DFT results

compound; symmetry; system; theory; remark; quadrupole coupling eQVzz/h of ³³S [MHz]; net spin on the atom (in its Voronoi cell) [electrons]
diamond-cubic Ge; Fd-3m; S on Ge's site next to a vacancy of Ge, at the measured lattice, charge +1, spin 1/2, about Cs symmetry, nucleus: S with 3 Ge at 2.41 Å, part of the defect, 3.95 Å from the atom with the most spin; DD-PBE0 on HSE06 geometries; "probably depends on the cell's size; sensitive to the k-mesh"; 21.3; 0.005